1. Rh(100) slab with an AlF adsorbate layer, lateral cell area: 1.16 nm²: harmonic free energies on RPBE//rev-vdW-DF2 (remark: not checked against measurements; rough, and ignores reactions) steady coverage at thermodynamic equilibrium under 10 Pa AlF at 300 °C 12.0 per nm², steady coverage at thermodynamic equilibrium under 10 Pa AlF at 400 °C 12.0 per nm²